{"compound": "tetragonal perovskite lead titanate", "system": "point defect v_Pb (q = 0), 30-atom supercell at +0.5% (001) epitaxial strain", "method": "GGA-PBE", "mean radial displacement of the defect's first coordination shell (positive outward) [Å]": 0.101, "largest displacement of a host atom [Å]": 0.237}
{"compound": "CdBiS2Br", "space_group": "C2/m", "system": "neutral Bi vacancy, 30-atom cell", "method": "r²SCAN", "mean radial displacement of the defect's first coordination shell (positive outward) [Å]": 0.084, "largest displacement of a host atom [Å]": 0.751}
{"compound": "Cu2In2S3Se", "space_group": "C2", "system": "point defect Se_S (q = 0) (site 1 of 2), 32-atom simulation cell", "method": "GGA-PBEsol", "mean radial displacement of the defect's first coordination shell (positive outward) [Å]": 0.105, "largest displacement of a host atom [Å]": 0.164}
{"compound": "LaCrAsS", "space_group": "P4/nmm", "system": "point defect v_La (q = 0), 32-atom simulation cell", "method": "GGA-PBEsol", "mean radial displacement of the defect's first coordination shell (positive outward) [Å]": -0.148, "largest displacement of a host atom [Å]": 0.153}
{"compound": "GeSi4", "space_group": "R3m", "system": "point defect v_Si (q = 0) (site 1 of 8), 40-atom simulation cell", "method": "GGA-PBEsol", "mean radial displacement of the defect's first coordination shell (positive outward) [Å]": -0.171, "largest displacement of a host atom [Å]": 0.533}
{"compound": "Sb2SeTe2", "space_group": "R3m", "system": "point defect v_Te (q = 0) (3-fold site), 35-atom simulation cell", "method": "PBE+D3(BJ)", "mean radial displacement of the defect's first coordination shell (positive outward) [Å]": -0.135, "largest displacement of a host atom [Å]": 0.175}
{"compound": "PdIn", "space_group": "P4/mmm", "system": "point defect v_In (q = 0), 32-atom supercell at +1% (001) epitaxial strain", "method": "GGA-PBE", "mean radial displacement of the defect's first coordination shell (positive outward) [Å]": 0.088, "largest displacement of a host atom [Å]": 0.166}
{"compound": "pyrite-type zinc diselenide", "space_group": "Pa-3", "system": "point defect v_Se (q = 0), 24-atom simulation cell", "method": "GGA-PBEsol", "mean radial displacement of the defect's first coordination shell (positive outward) [Å]": 0.072, "largest displacement of a host atom [Å]": 0.256}